Calculations on Fe2Pt5Ga in Pbam with DFT (r2SCAN) yield a heat of formation of -0.42 eV atom⁻¹.
Calculations on 6R-tantalum diselenide in R3m, No. 160 with r2SCAN+rVV10 yield an average Bader charge of Ta of 1.67 e and an average Bader charge of Se of -0.84 e.
With DFT (r2SCAN), we obtain for Gd5Au2Sb in I4/mcm, No. 140 an average Bader charge of Gd of 1.19 e, an average Bader charge of Au of -1.96 e and an average Bader charge of Sb of -2.04 e.
With r2SCAN+U, we obtain for KSrFeAmO6 in F-43m, No. 216 an average Bader charge of K of 0.84 e, an average Bader charge of Sr of 1.66 e, an average Bader charge of Fe of 1.96 e, an average Bader charge of Am of 2.46 e and an average Bader charge of O of -1.15 e.